Calculated properties

rev-vdW-DF2 run on unmodified NiAl (110) surface, ordered monolayer of the carboxylic acid C11H5F17O2 (R-COOH → RCOO* + ½ H2, R = 1H,1H,2H,2H-perfluorodecyl), 3.46 molecules per nm², 2 per cell (remark: not checked against measurements) finished: reaction energy per molecule (from the uncoated surface and the gas, negative if favourable) = -2.16 eV, reaction energy per area (from the uncoated surface and the gas, negative if favourable) = -7.5 eV/nm², work function of the uncoated surface = 4.92 eV
r²SCAN+rVV10 on rev-vdW-DF2 geometries run on unmodified TiC (100) surface, ordered monolayer of the amine C4H11N (R-NH2 → RNH2*, R = butyl), 4.29 molecules per nm², 2 per cell (remark: not checked against measurements) finished: reaction energy per molecule (from the uncoated surface and the gas, negative if favourable) = -1.17 eV, work function of the uncoated surface = 4.55 eV
BEEF-vdW on rev-vdW-DF2 geometries run on bare rutile SnO2(110), ordered monolayer of the carboxylic acid C5H10O2 (R-COOH → RCOO* + H*, R = butyl, H* on a surface anion), 4.66 molecules per nm², 2 per cell (remark: not checked against measurements; sensitive to the slab's thickness; not every molecule is bonded to the surface; protons moved, so the layer isn't quite the equation's product) finished: reaction energy per molecule (from the uncoated surface and the gas, negative if favourable) = -1.76 eV
r²SCAN+rVV10 on rev-vdW-DF2 geometries run on unmodified RuO2 (110) surface, ordered monolayer of the phosphonic acid C12H27O3P (R-PO(OH)2 → RPO3H* + H*, R = dodecyl, H* on a surface anion), 5.1 molecules per nm², 2 per cell (remark: not checked against measurements; r2SCAN+rVV10's magnetism here may be an artefact; not every molecule is bonded to the surface; protons moved, so the layer isn't quite the equation's product; without spin, though the layer may be magnetic) finished: reaction energy per molecule (from the uncoated surface and the gas, negative if favourable) = -3.53 eV